Crystal, Symmetry, Method, Result
NaAgCdGeSe4, I-4, PET-MAD-S 1.6 (machine-learned potential), shear modulus (Hill average) 8.95 GPa; Young's modulus (Hill average) 24.85 GPa; elastic constant C11 55.68 GPa; elastic constant C12 34.08 GPa; elastic constant C13 34.11 GPa; elastic constant C33 35.06 GPa
tetragonal InGa2AlP4, "I-4, #82", r2SCAN meta-GGA, shear modulus (Hill average) 49.65 GPa; Young's modulus (Hill average) 124.4 GPa; elastic constant C11 130.4 GPa; elastic constant C12 60.70 GPa; elastic constant C13 61.05 GPa
monoclinic La2Ge2S3OCl2, "Pm, #6", MACE-MPA-0 (machine-learned potential), shear modulus (Hill average) 11.09 GPa; Young's modulus (Hill average) 28.42 GPa; Poisson's ratio (Hill average) 0.281; longitudinal speed of sound in a polycrystal 3.326 km/s; transverse speed of sound in a polycrystal 1.834 km/s; elastic Debye temperature 194.7 K
tetragonal InGa2AlSb4, "P-42m, #111", optB88-vdW, shear modulus (Hill average) 23.40 GPa; Young's modulus (Hill average) 59.22 GPa; elastic constant C11 64.42 GPa; elastic constant C12 30.50 GPa; elastic constant C13 30.96 GPa; elastic constant C33 65.04 GPa
cubic MgTiRhTl, "F-43m, #216", r2SCAN meta-GGA, shear modulus (Hill average) 20.58 GPa; Young's modulus (Hill average) 58.57 GPa; elastic constant C11 133.2 GPa; elastic constant C12 123.3 GPa; elastic constant C44 47.50 GPa
rhombohedral V5Cr3, "R32, #155", SevenNet-0 (machine-learned potential), shear modulus (Hill average) 43.50 GPa; Young's modulus (Hill average) 123.7 GPa; highest zone-centre vibration of the computed cell 274.6 cm⁻¹; energy of mixing from Cr and V in the Pm-3n structure -128.8 meV/atom; Poisson's ratio (Hill average) 0.421; longitudinal speed of sound in a polycrystal 6.921 km/s
tetragonal NaAgCl2, "P-4m2, #115", DFT (PBEsol), shear modulus (Hill average) 2.76 GPa; Young's modulus (Hill average) 7.95 GPa; elastic constant C11 35.94 GPa; elastic constant C12 22.96 GPa; elastic constant C13 23.31 GPa
tetragonal Ti5CuAl4, "P4/mmm, #123", PET-OMat-S (machine-learned potential), shear modulus (Hill average) 55.01 GPa; Young's modulus (Hill average) 141.6 GPa; elastic constant C11 165.3 GPa; elastic constant C12 73.11 GPa; elastic constant C13 94.86 GPa; elastic constant C33 143.2 GPa